| formula | symmetry | system | observed | theory | calculated widest gap near the Fermi level [eV] | calculated gap between filled and empty levels [eV] |
|---|---|---|---|---|---|---|
| zinc metasilicate ilmenite | - | - | - | HSE06 hybrid DFT | 5.928 | 5.928 |
| AlB4N5 | #82 | - | - | GGA-PBEsol | 3.811 | 3.811 |
| BaLaNiBiO6 | #8 | - | - | HISS | 0.495 | 0.495 |
| hexagonal InGaO3 | P63/mmc | As substituting for Ga, 1 in 6 | undoped InGaO3 (β-Ga2O3 type, C2/m): band gap 3.3 eV (approximate) | GGA-PBEsol | 1.080 | 1.080 |